- tetragonal ZrTiMoRh in P4mm: r²SCAN bulk modulus 178 GPa
- tetragonal ThCo$_2$As$_2$ in P4/nmm: r²SCAN bulk modulus 158 GPa
- MgSi23 in Pm-3n: r²SCAN bulk modulus 81 GPa
- MnPO4 in P-1: r2SCAN+U bulk modulus 60 GPa
- Zr3Co2Cu3 in P-62m: r²SCAN bulk modulus 130 GPa
- tetragonal Ba$_2$Al$_7$Ge in P$\bar{4}$m2: r²SCAN bulk modulus 54 GPa
- Ca2Ir7Al12 in P-6: r²SCAN bulk modulus 143 GPa
- cubic ScCoNiAl in F$\bar{4}$3m: r²SCAN bulk modulus 134 GPa
- hexagonal NpB$_2$ in P6/mmm: r²SCAN bulk modulus 160 GPa
- Rh5AuGa4 in P4/mmm: r²SCAN bulk modulus 204 GPa
- SrCa2Al9 in R-3m: r²SCAN bulk modulus 62 GPa
- ScMg4Zn5 in P4/mmm: r²SCAN bulk modulus 61 GPa